With HSE06 on r²SCAN geometries, we obtain for MgZnO2 (Pmc21) with Ce on 6.25% of the Zn sites (1.3×10²¹ cm⁻³) (ordered alloy, periodic array of neutral dopants, at the undoped r2SCAN lattice, no spin-orbit coupling) (remark: this method missed its lab check) a rigid-band optical effective mass of the undoped host along the a axis at the same electron density of 0.480 m0, a rigid-band electron optical mass along [010] of the dopant-free host at the same carrier concentration of 0.496 m0 and a c-axis optical effective mass of the undoped host at the same electron density in the rigid-band approximation of 0.488 m0.